Calculated properties

La,Cl-codoped monoclinic ZrO2 (P21/c) with La on 6.25% of cation sites and Cl on 3.12% of anion sites, 0 GPa, Zr30La2O62Cl2 quasirandom supercell, single configuration | r2SCAN+rVV10 | effective coordination number around Cl: 3.7 | average bond length of Cl: 2.652 Å